1. CsCdBiBr$_{6}$ (P312): WC (remark: doubtful: it relaxed to a cell whose proportions differ from the given one's by over 8%) hole effective mass (harmonic mean over directions) 1.647 m0, modulus of rigidity (Hill average) 4.30 GPa, elastic stiffness coefficient c$_{44}$ 4.32 GPa
2. InGaAl₃P₅ (No. 160), (0001) biaxial strain, ε_∥ = +3.6%, ε_⊥ = 0: DFT-r2SCAN hole effective mass (harmonic mean over directions) 0.328 m0, strain-induced change in total energy 33.24 meV per atom, avg. in-plane stress (+ = tension) 6.417 GPa